Computed values

In2AsSb (space group P3m1, No. 156), under 1.5 GPa by AM05 => mean atomic volume 30.7 A^3/atom